{"compound": "TaMo3Se2S4Te2", "space_group": "Cm", "method": "r2SCAN", "remark": "doubtful: it includes the strain energy of another functional's geometry", "mixing energy relative to TaMo3Se6Te2 and TaMo3S6Te2 in the Cm structure [meV atom⁻¹]": -8.601}
{"compound": "Ba2Mg2PbGe", "space_group": "Imma", "method": "r2SCAN", "ΔE_f [eV atom⁻¹]": -0.6}
{"compound": "Mg2GeSi2O8", "space_group": "C2/m", "system": "(001) surface, 15.2 Å film", "method": "MS1", "remark": "doubtful: it includes the strain energy of another functional's geometry", "surface energy per unit area [J/m2]": 1.6}
{"compound": "Zr3TaSe8", "system": "neutral vacant Se site (site 3 of 4) in a sheet, 36-atom cell", "method": "r2SCAN", "average DOS within approximately ±0.4 eV of the Fermi level [states/eV per atom]": 0.290}
{"compound": "SrPd2In(11-20) slab", "space_group": "R-3m", "system": "11.5 Å film", "method": "HSE12s+SOC", "average DOS within approximately ±0.2 eV of the Fermi level [states/eV per atom]": 0.444}
{"compound": "Cd2HgS3(11-20) slab", "space_group": "P3m1", "system": "8.3 Å film", "method": "r2SCAN", "surface energy per unit area [J/m2]": 0.4}
{"compound": "Sc4HfNi5", "space_group": "P4/mmm", "method": "r2SCAN", "average DOS within approximately ±0.4 eV of the Fermi level [states/eV per atom]": 0.696}
{"compound": "LaPd2Au", "space_group": "Pmma", "system": "Hf replacing La, 1 in 8", "method": "PBEsol", "average DOS within approximately ±0.4 eV of the Fermi level [states/eV per atom]": 0.410}
{"compound": "ZrTi2Te6", "space_group": "P-31m", "system": "sheet, 1 layer", "method": "rev-vdW-DF2", "average DOS within approximately ±0.2 eV of the Fermi level [states/eV per atom]": 0.500}
{"compound": "V5Cr", "space_group": "Cmmm", "method": "r2SCAN+rVV10", "computed band gap E_g [eV]": 0.0}
{"compound": "Ti6In2N", "space_group": "P-3m1", "system": "(10-10) surface, 10.2 Å film", "method": "PET-OMat-S (machine-learned potential)", "surface energy per unit area [J/m2]": 1.5}
{"compound": "V2WSi2", "system": "(100)-oriented film, about 10 Å thick (on the ordered crystal's own axes), with Ta for the outermost V", "method": "PBEsol", "workfunction [eV]": 4.5}